{"compound": "ZnCa2BN3", "space_group": "I4/mmm", "method": "MACE-MPA-0 (machine-learned potential)", "remark": "doubtful: the cell and its end members may not have kept one structure", "enthalpy of mixing ΔH_mix from the P4/mmm end members Ca3BN3 and Zn3BN3 [meV/atom]": 20.01}
{"compound": "Zn5CaB2N6", "space_group": "I4/mmm", "method": "DFT (PBE)", "remark": "doubtful: the cell and its end members may not have kept one structure", "enthalpy of mixing ΔH_mix from the P4/mmm end members Ca3BN3 and Zn3BN3 [meV/atom]": 51.93}